DFT results

| compound | symmetry | case | functional | result |
|---|---|---|---|---|
| tetragonal CoO2 (cobalt dioxide) | I41/amd, No. 141 | - | r²SCAN | calculated band-gap energy 0.00 eV |
| Re4Os5Pd | Amm2 | - | r²SCAN | rigidity modulus 235 GPa; Young's modulus E 589 GPa |
| monoclinic B14Se5 | Cm, No. 8 | - | HSE06 | calculated band-gap energy 2.91 eV |
| LiMnSbO4 | P4/nmm | element: Mn | PBEsol+U+V | average linear-response Hubbard U 6.36 eV; mean extended Hubbard parameter V for metal–ligand pairs (linear response) 0.66 eV; PBEsol+U+V d-orbital weight at the VBM 15 % |
| monoclinic V2SiO7 | C2, No. 5 | - | PBE | crystallographic density Dx 1.41 g cm⁻³; decomposition energy ΔEd (compound minus competing phases) 57 meV atom⁻¹; E_coh 6.12 eV atom⁻¹ |
| triclinic FeScNbO6 | P1, No. 1 | - | r²SCAN+U | formation energy -2.63 eV atom⁻¹ |
| hexagonal BaMn(CO3)2 (barium manganese carbonate) | P63/m, No. 176 | - | r²SCAN+rVV10 | total magnetic moment per atom 0.00 μB per atom |
| orthorhombic LiAgF4 | Pmna, No. 53 | - | r²SCAN | crystallographic density Dx 4.34 g cm⁻³; decomposition energy ΔEd (compound minus competing phases) 36 meV atom⁻¹; E_coh 3.18 eV atom⁻¹ |